Simulation summary

Q: What does LC-ωPBE-D3(BJ)/SMD//B3LYP-D4 with no outer waters give for the aqueous conversion of [Hf(C4H3O6)(H2O)5]⁺ (dodecahedral, singlet, ligand bound by 1 alcohol O and 2 carboxyl O, protonated at alcohol O) to [Hf(C4H4O6)(OH)(H2O)4]⁺ (pentagonal bipyramidal, singlet, ligand bound by 1 alcohol O and 1 carboxyl O, protonated at alcohol O and carboxyl O) (balanced by liquid water; ligand, in any protonation state: L-tartrate) (remark: not checked against measurements)?
A: The standard Gibbs energy change at 25 °C is 2.7 kJ mol⁻¹.

Task: estimate the r2SCAN-D4/SMD//B3LYP-D4 with no outer waters result for the aqueous conversion of [Ni(NH3)2(H2O)4]³⁺ (octahedral, doublet) to [Ni(NH3)2(H2O)4]³⁺ (octahedral, quartet) (remark: not checked against measurements).
Answer: standard Gibbs energy change at 25 °C 89.1 kJ mol⁻¹

Q: What does LC-ωPBE-D3(BJ)/SMD//B3LYP-D4 with no outer waters give for the aqueous conversion of [Y(C3H2O4)2(H2O)5]⁻ (square antiprismatic, singlet, ligand bound by 3 carboxyl O) to [Y(C3H2O4)2(H2O)6]⁻ (dodecahedral, singlet, ligand bound by 2 carboxyl O) (balanced by liquid water; ligand, in any protonation state: malonate) (remark: not checked against measurements)?
A: The standard Gibbs energy change at 25 °C is 23.6 kJ mol⁻¹.

Task: estimate the r2SCAN-D4/SMD//B3LYP-D4 with no outer waters result for the aqueous conversion of [Sn(C2H7O7P2)(H2O)4]⁺ (roughly square pyramidal, singlet, ligand bound by 1 phosphoryl O, protonated at alcohol O and phosphoryl O ×3) to [Sn(C2H7O7P2)(H2O)3]⁺ (seesaw, singlet, ligand bound by 1 phosphoryl O, protonated at alcohol O and phosphoryl O ×3) (balanced by liquid water; ligand, in any protonation state: 1-hydroxyethane-1,1-diphosphonate) (remark: not checked against measurements).
Answer: standard Gibbs energy change at 25 °C -2.3 kJ mol⁻¹